Computed values

Al3B4N7 (space group Cm), at 8 GPa | GLLB-SC | effective mass of electrons 0.61 m_0
ScPb2TaO6 (space group Pmm2), -1% uniaxial strain along [100] | mBJ | effective mass of electrons 0.39 m_0
2H-CuInO2 (space group P63/mmc), -1.6% biaxial strain in the (11-20) plane | PBEsol | effective mass of electrons 0.52 m_0
Hf2ZrSiO8 (space group C222), on the lattice of Hf2ZrTiO8 | PBEsol | effective mass of electrons 0.91 m_0
ordered W0.5Mo0.5O2 (space group P-6m2) | PBE+D3(BJ) | effective mass of electrons 0.65 m_0
SiC (space group P3m1), -3% biaxial strain in the (10-10) plane | PBE+D3(BJ) | effective mass of electrons 0.35 m_0; vs lab value: unstrained SiC (phase not stated): electron mass 0.6 m_e
Mg2CdZn3O6 (space group Cm), -2.25% uniaxial strain along [001], other dimensions held | PBEsol | effective mass of electrons 0.21 m_0
Br2Cl3F3 (space group Cm) | LDA (remark: doubtful: it relaxed to a cell whose proportions differ from the given one's by over 8%) | effective mass of electrons 0.94 m_0
Ba2LaNbO6 (space group C2/m), -2.4% biaxial strain in the (010) plane, other dimensions held | r2SCAN | effective mass of electrons 0.80 m_0
beta-NaS, +1% biaxial strain in the (0001) plane | PBE+D3(BJ) | effective mass of electrons 0.53 m_0
Li2TiWO6 (space group R3) | optB88-vdW (remark: doubtful) | effective mass of electrons 1.44 m_0
GaB5N6 (space group P-62m) | r2SCAN+D3(BJ) (remark: doubtful) | effective mass of electrons 0.72 m_0